formula, space group, theory, remark, result
CaSiN2, No. 122, PET-OMat-S (machine-learned potential), -, VRH shear modulus G 67.12 GPa; Young's modulus (Voigt–Reuss–Hill average) 172.6 GPa; elastic stiffness coefficient c11 312.6 GPa; elastic stiffness coefficient c12 62.58 GPa; elastic stiffness coefficient c13 112.2 GPa; elastic stiffness coefficient c33 122.6 GPa
CsY2TlSe4, P-6m2, SevenNet-l3i5 (machine-learned potential), -, VRH shear modulus G 17.42 GPa; Young's modulus (Voigt–Reuss–Hill average) 44.98 GPa; elastic stiffness coefficient c11 60.80 GPa; elastic stiffness coefficient c12 22.70 GPa; elastic stiffness coefficient c13 23.50 GPa; elastic stiffness coefficient c33 61.86 GPa
BiSb3Se6, No. 11, GGA-PBEsol, -, VRH shear modulus G 12.66 GPa; Young's modulus (Voigt–Reuss–Hill average) 33.80 GPa; polycrystalline Poisson's ratio ν (Hill average) 0.335; longitudinal wave velocity of the polycrystalline aggregate 2.832 km/s; isotropic aggregate VS 1.411 km/s
Li2PbGeS3Se, No. 8, SevenNet-0 (machine-learned potential), -, VRH shear modulus G 10.43 GPa; Young's modulus (Voigt–Reuss–Hill average) 26.79 GPa; polycrystalline Poisson's ratio ν (Hill average) 0.284; longitudinal wave velocity of the polycrystalline aggregate 2.826 km/s; isotropic aggregate VS 1.553 km/s; Debye temperature from elastic wave velocities 182.6 K
In6As5P, No. 157, GFN1-xTB (tight binding), -, VRH shear modulus G 15.31 GPa; Young's modulus (Voigt–Reuss–Hill average) 42.08 GPa; highest Gamma-point phonon wavenumber of the calculated cell 327.3 cm⁻¹; mixing energy relative to InP and InAs in the P63mc structure -13.28 meV atom⁻¹; polycrystalline Poisson's ratio ν (Hill average) 0.374; Vickers hardness predicted by an empirical model 2.313 GPa
InSnAu4Sb2Bi4, Pm, MACE-MPA-0 (machine-learned potential), -, VRH shear modulus G 5.44 GPa; Young's modulus (Voigt–Reuss–Hill average) 15.77 GPa; highest Gamma-point phonon wavenumber of the calculated cell 119.3 cm⁻¹; mixing energy relative to InAu2SbBi2 and SnAu2SbBi2 in the R3m structure -0.651 meV atom⁻¹; polycrystalline Poisson's ratio ν (Hill average) 0.449; longitudinal wave velocity of the polycrystalline aggregate 2.376 km/s
Sc3ZnC, No. 63, PET-MAD-S 1.6 (machine-learned potential), -, VRH shear modulus G 42.79 GPa; Young's modulus (Voigt–Reuss–Hill average) 108.3 GPa; polycrystalline Poisson's ratio ν (Hill average) 0.266; longitudinal wave velocity of the polycrystalline aggregate 5.835 km/s; isotropic aggregate VS 3.293 km/s; Debye temperature from elastic wave velocities 417.2 K
Pd3Cu7, No. 12, MEAM (force field), -, VRH shear modulus G 51.54 GPa; Young's modulus (Voigt–Reuss–Hill average) 139.8 GPa; polycrystalline Poisson's ratio ν (Hill average) 0.356; longitudinal wave velocity of the polycrystalline aggregate 4.701 km/s; isotropic aggregate VS 2.222 km/s; Debye temperature from elastic wave velocities 323.8 K
MgMnAu2, No. 225, PET-OMat-S (machine-learned potential), -, VRH shear modulus G 25.01 GPa; Young's modulus (Voigt–Reuss–Hill average) 69.03 GPa; elastic stiffness coefficient c11 103.7 GPa; elastic stiffness coefficient c12 91.76 GPa; elastic stiffness coefficient c44 57.83 GPa; polycrystalline Poisson's ratio ν (Hill average) 0.380
CdPbP2, No. 122, GGA-PBEsol, -, VRH shear modulus G 25.04 GPa; Young's modulus (Voigt–Reuss–Hill average) 65.53 GPa; elastic stiffness coefficient c11 77.40 GPa; elastic stiffness coefficient c12 47.01 GPa; elastic stiffness coefficient c13 46.42 GPa; elastic stiffness coefficient c33 78.42 GPa
GaBP2, No. 65, PET-MAD-S 1.6 (machine-learned potential), -, VRH shear modulus G 65.76 GPa; Young's modulus (Voigt–Reuss–Hill average) 163.6 GPa; highest Gamma-point phonon wavenumber of the calculated cell 733.4 cm⁻¹; mixing energy relative to GaP and BP in the P42/mnm structure 151.8 meV atom⁻¹; polycrystalline Poisson's ratio ν (Hill average) 0.244; Vickers hardness predicted by an empirical model 9.929 GPa
Ru2RhCoAl4, No. 160, SevenNet-0 (machine-learned potential), -, VRH shear modulus G 56.89 GPa; Young's modulus (Voigt–Reuss–Hill average) 154.8 GPa; elastic stiffness coefficient c11 272.4 GPa; elastic stiffness coefficient c12 146.0 GPa; elastic stiffness coefficient c13 134.7 GPa; elastic stiffness coefficient c33 293.7 GPa
K2NiCl5, No. 107, GGA-PBEsol, -, VRH shear modulus G 6.18 GPa; Young's modulus (Voigt–Reuss–Hill average) 16.37 GPa; elastic stiffness coefficient c11 24.92 GPa; elastic stiffness coefficient c12 11.52 GPa; elastic stiffness coefficient c13 12.28 GPa; elastic stiffness coefficient c33 19.49 GPa
Al3BAs4, No. 8, GAM, -, VRH shear modulus G 50.65 GPa; Young's modulus (Voigt–Reuss–Hill average) 122.4 GPa; polycrystalline Poisson's ratio ν (Hill average) 0.208; Vickers hardness predicted by an empirical model 7.648 GPa; longitudinal wave velocity of the polycrystalline aggregate 5.987 km/s; isotropic aggregate VS 3.635 km/s
HgGa2Te2Se2, P1, PET-OMAD-S (machine-learned potential), -, VRH shear modulus G 17.53 GPa; Young's modulus (Voigt–Reuss–Hill average) 44.32 GPa; polycrystalline Poisson's ratio ν (Hill average) 0.264; longitudinal wave velocity of the polycrystalline aggregate 2.946 km/s; isotropic aggregate VS 1.668 km/s; Debye temperature from elastic wave velocities 181.1 K
FeAlO4, No. 109, PET-OMat-S (machine-learned potential), not the ground state, VRH shear modulus G 54.88 GPa; Young's modulus (Voigt–Reuss–Hill average) 145.8 GPa; elastic stiffness coefficient c11 257.1 GPa; elastic stiffness coefficient c12 41.08 GPa; elastic stiffness coefficient c13 93.78 GPa; elastic stiffness coefficient c33 331.3 GPa
Ni2B, No. 62, PET-OMat-S (machine-learned potential), -, VRH shear modulus G 72.51 GPa; Young's modulus (Voigt–Reuss–Hill average) 198.5 GPa; polycrystalline Poisson's ratio ν (Hill average) 0.369; longitudinal wave velocity of the polycrystalline aggregate 6.598 km/s; isotropic aggregate VS 3.009 km/s; Debye temperature from elastic wave velocities 488.0 K
BaSnS3, No. 12, MACE-MPA-0 (machine-learned potential), -, VRH shear modulus G 12.21 GPa; Young's modulus (Voigt–Reuss–Hill average) 31.89 GPa; highest Gamma-point phonon wavenumber of the calculated cell 366.6 cm⁻¹; polycrystalline Poisson's ratio ν (Hill average) 0.306; longitudinal wave velocity of the polycrystalline aggregate 3.330 km/s; isotropic aggregate VS 1.760 km/s
Ti7Fe6, No. 166, EAM (force field), -, VRH shear modulus G 60.09 GPa; Young's modulus (Voigt–Reuss–Hill average) 158.8 GPa; elastic stiffness coefficient c11 242.2 GPa; elastic stiffness coefficient c12 107.7 GPa; elastic stiffness coefficient c13 90.04 GPa; elastic stiffness coefficient c33 276.5 GPa
Zr5Ta3Co2Ni2, No. 8, EAM (force field), -, VRH shear modulus G 51.80 GPa; Young's modulus (Voigt–Reuss–Hill average) 139.4 GPa; highest Gamma-point phonon wavenumber of the calculated cell 291.9 cm⁻¹; mixing energy relative to Ta4CoNi and Zr4CoNi in the Cmme structure -74.39 meV atom⁻¹; polycrystalline Poisson's ratio ν (Hill average) 0.346; longitudinal wave velocity of the polycrystalline aggregate 4.679 km/s
Ga3AlIn2Sb3As3, No. 1, SevenNet-l3i5 (machine-learned potential), -, VRH shear modulus G 20.82 GPa; Young's modulus (Voigt–Reuss–Hill average) 54.53 GPa; highest Gamma-point phonon wavenumber of the calculated cell 303.8 cm⁻¹; mixing energy relative to GaInSbAs and GaAlSbAs in the Pmm2 structure -1.058 meV atom⁻¹; polycrystalline Poisson's ratio ν (Hill average) 0.309; Vickers hardness predicted by an empirical model 3.144 GPa
Cd3AlGa2Bi3Te3, Cm, r²SCAN, -, VRH shear modulus G 19.32 GPa; Young's modulus (Voigt–Reuss–Hill average) 50.11 GPa; mixing energy relative to CdAlBiTe and CdGaBiTe in the R3m structure 1.316 meV atom⁻¹; polycrystalline Poisson's ratio ν (Hill average) 0.297; longitudinal wave velocity of the polycrystalline aggregate 3.275 km/s; isotropic aggregate VS 1.761 km/s
Al5NP4, No. 44, GFN1-xTB (tight binding), -, VRH shear modulus G 37.59 GPa; Young's modulus (Voigt–Reuss–Hill average) 95.98 GPa; highest Gamma-point phonon wavenumber of the calculated cell 471.1 cm⁻¹; polycrystalline Poisson's ratio ν (Hill average) 0.277; Vickers hardness predicted by an empirical model 5.676 GPa; longitudinal wave velocity of the polycrystalline aggregate 7.247 km/s
B8N3P4As, No. 25, GGA-PBEsol, -, VRH shear modulus G 171.0 GPa; Young's modulus (Voigt–Reuss–Hill average) 401.0 GPa; polycrystalline Poisson's ratio ν (Hill average) 0.173; Vickers hardness predicted by an empirical model 25.82 GPa
Ti8C3N2, No. 12, PET-MAD-S 1.6 (machine-learned potential), -, VRH shear modulus G 119.1 GPa; Young's modulus (Voigt–Reuss–Hill average) 290.2 GPa; polycrystalline Poisson's ratio ν (Hill average) 0.218; longitudinal wave velocity of the polycrystalline aggregate 8.361 km/s; isotropic aggregate VS 5.019 km/s; Debye temperature from elastic wave velocities 720.4 K
IrPtGe2, P21/m, PET-MAD-S 1.6 (machine-learned potential), -, VRH shear modulus G 64.69 GPa; Young's modulus (Voigt–Reuss–Hill average) 168.8 GPa; polycrystalline Poisson's ratio ν (Hill average) 0.305; longitudinal wave velocity of the polycrystalline aggregate 4.103 km/s; isotropic aggregate VS 2.175 km/s; Debye temperature from elastic wave velocities 286.2 K
FeMo5Co, No. 38, EAM (force field), -, VRH shear modulus G 97.51 GPa; Young's modulus (Voigt–Reuss–Hill average) 251.5 GPa; highest Gamma-point phonon wavenumber of the calculated cell 282.9 cm⁻¹; polycrystalline Poisson's ratio ν (Hill average) 0.289; longitudinal wave velocity of the polycrystalline aggregate 5.839 km/s; isotropic aggregate VS 3.178 km/s
BaSr2Cd6N6, No. 162, PET-MAD-S 1.6 (machine-learned potential), -, VRH shear modulus G 49.56 GPa; Young's modulus (Voigt–Reuss–Hill average) 126.3 GPa; highest Gamma-point phonon wavenumber of the calculated cell 442.9 cm⁻¹; mixing energy relative to SrCd2N2 and BaCd2N2 in the P-3m1 structure 10.12 meV atom⁻¹; polycrystalline Poisson's ratio ν (Hill average) 0.274; longitudinal wave velocity of the polycrystalline aggregate 4.787 km/s
Mg2Ir2LiZn3, No. 21, PET-OMAD-S (machine-learned potential), -, VRH shear modulus G 46.42 GPa; Young's modulus (Voigt–Reuss–Hill average) 123.4 GPa; highest Gamma-point phonon wavenumber of the calculated cell 444.7 cm⁻¹; polycrystalline Poisson's ratio ν (Hill average) 0.329; longitudinal wave velocity of the polycrystalline aggregate 4.421 km/s; isotropic aggregate VS 2.232 km/s
Ru2RhCo5, No. 156, PET-OMat-S (machine-learned potential), -, VRH shear modulus G 113.0 GPa; Young's modulus (Voigt–Reuss–Hill average) 282.7 GPa; elastic stiffness coefficient c11 353.4 GPa; elastic stiffness coefficient c12 117.9 GPa; elastic stiffness coefficient c13 98.88 GPa; elastic stiffness coefficient c33 365.8 GPa
Mg4Hf3ZrRh4Ga4, P-43m, PET-OMat-S (machine-learned potential), -, VRH shear modulus G 41.66 GPa; Young's modulus (Voigt–Reuss–Hill average) 111.7 GPa; highest Gamma-point phonon wavenumber of the calculated cell 278.5 cm⁻¹; mixing energy relative to MgHfRhGa and MgZrRhGa in the F-43m structure -0.874 meV atom⁻¹; polycrystalline Poisson's ratio ν (Hill average) 0.341; longitudinal wave velocity of the polycrystalline aggregate 4.483 km/s
HfTi3C3N, No. 160, PET-OMAD-S (machine-learned potential), -, VRH shear modulus G 173.9 GPa; Young's modulus (Voigt–Reuss–Hill average) 419.9 GPa; elastic stiffness coefficient c11 459.8 GPa; elastic stiffness coefficient c12 123.5 GPa; elastic stiffness coefficient c13 135.1 GPa; elastic stiffness coefficient c33 446.9 GPa